DFT results

crystal  symmetry  system  functional  remark  result
ordered GaP₀.₂₅As₀.₅Sb₀.₂₅  Pmm2  -  MACE-MPA-0 (machine-learned potential)  -  atomic volume 24 Å³ per atom
CuPt-ordered InAlP2  R3m  Mg substituting for In, 1 in 7  PBE  -  length of lattice vector a 4.021 Å; cell length c 20.03 Å; average distance from the dopant site to its 4 nearest neighbors 2.504 Å; relative change in volume per atom -0.722 %
ordered Mo₀.₅W₀.₅Si₂  P4/nmm  (100) face, film thickness 8.1 Å  PBE  -  avg. NN distance rNN 2.562 Å; extent of the slab's atomic coordinates along the surface normal 6.380 Å; min. internuclear distance 2.522 Å
ordered In₀.₅Ga₀.₅S₀.₇₅Se₀.₂₅  Pm  -  PBEsol  -  length of lattice vector a 4.437 Å; unit-cell edge length b 3.824 Å; cell length c 10.29 Å; density ρ 5.176 g/cm³; avg. NN distance rNN 2.446 Å; β (conventional cell) 90.42 deg
Cd5 S1 Se5 Zn1  P3m1  point defect Zn_Se (q = 0) (site 2 of 5), 36-atom cell, μi = μi(pure element)  PBE+D3(BJ)  doubtful: it includes the strain energy of another functional's geometry  energy of formation 3.9 eV
Al1 Au1 C2 N4  C2/m  -  PBE  -  ε(0) 8
ordered CsBr₀.₅I₀.₅  P4/mmm  -  PBEsol  -  atomic volume 42 Å³ per atom
antiperovskite Ca₃SnO  Pm3̄m  point defect V_Sn (q = 0), 35-atom cell, μi = μi(pure element)  MACE-MPA-0 (machine-learned potential)  -  energy of formation 3.9 eV
tetragonal Zr₂Fe  -  (101) face, film thickness 4.2 Å  r2SCAN  -  average DOS within approximately ±0.2 eV of the Fermi level 1.188 states/eV per atom
titanium monosilicide  Cmmm  -  SevenNet-l3i5 (machine-learned potential)  -  atomic volume 15 Å³ per atom
ordered Cd₀.₂₅Hg₀.₂₅Zn₀.₅S  P3m1  (112̄0) face, film thickness 8.0 Å  PBE  -  avg. NN distance rNN 2.378 Å; extent of the slab's atomic coordinates along the surface normal 6.694 Å; min. internuclear distance 2.272 Å
ordered Sn₀.₅Ge₀.₅Se₀.₅Te₀.₅  P4mm  -  PET-OMat-S (machine-learned potential)  -  atomic volume 29 Å³ per atom
hafnium monophosphide  Fm3̄m  (001) face, film thickness 13.1 Å  LDA  -  average DOS within approximately ±0.2 eV of the Fermi level 0.483 states/eV per atom
PbZnO2  P4mm  sheet, 3 layers  HSE06  doubtful  ionisation energy 4.9 eV
Fe2CoPt  Cmcm  -  WC  -  magnetization M 1.9 μB per atom
ordered LiTa₀.₅Nb₀.₅O₃  R3  point defect Li_Nb (q = 0), simulation box of 40 atoms  PBE  -  total spin moment ms of the cell 4 μ_B; largest atomic spin magnetic moment 0.757 μ_B
InGa2AsP2  Cc  -  PBEsol  -  hardness (Vickers, empirical estimate) 6.290 GPa; vL (polycrystal) 5.173 km/s; transverse acoustic velocity vT in polycrystalline form 2.944 km/s; Debye temperature derived from elastic moduli 345.0 K
K2Na4MnCl8  I4/mmm  -  PBEsol  -  atomic volume 26 Å³ per atom
skutterudite LaOs₄As₁₂  -  -  r2SCAN  -  average DOS within approximately ±0.4 eV of the Fermi level 0.295 states/eV per atom
ordered PtGe₀.₅Si₀.₅  Pmn2₁  (100) face, film thickness 3.6 Å  PBEsol  -  WF 4.9 eV
ordered Sc₀.₇₅In₀.₂₅N  R3̄m  (112̄0) face, film thickness 6.5 Å  LDA  doubtful: it includes the strain energy of another functional's geometry  surface energy per unit area 2.6 J/m²
C5 Ge1 Si6  Cm  point defect As_C (site 3 of 5), 1-in-15 replacement  PBE  -  length of lattice vector a 10.99 Å; unit-cell edge length b 3.240 Å; cell length c 9.679 Å; average distance from the dopant site to its nearest neighbor 1.980 Å; relative change in volume per atom 4.164 %
Ge1 Si1 W1  I4mm  point defect Ni_Si, 1-in-9 replacement  PBEsol  -  length of lattice vector a 3.243 Å; cell length c 8.067 Å; average distance from the dopant site to its 10 nearest neighbors 2.633 Å; relative change in volume per atom -0.240 %
ordered Hf₀.₅Ti₀.₅N  P4/mmm  point defect Hf_Ti (q = 0), +2% biaxial strain in the (001) plane, 32-atom supercell  LDA  -  average DOS within approximately ±0.4 eV of the Fermi level 0.377 states/eV per atom